First-principles data

LiN3 in C2/m, Li vacancy, in equilibrium with the phases into which the crystal would decompose / r²SCAN with HSE06 band edges / formation energy (E$_F$ = E$_g$/2) 1.19 eV
TiCr$_2$Te$_4$ in C2/m, (001) face, Te termination above Ti / r²SCAN+rVV10 / E$_{vac}$ − E$_F$ 4.84 eV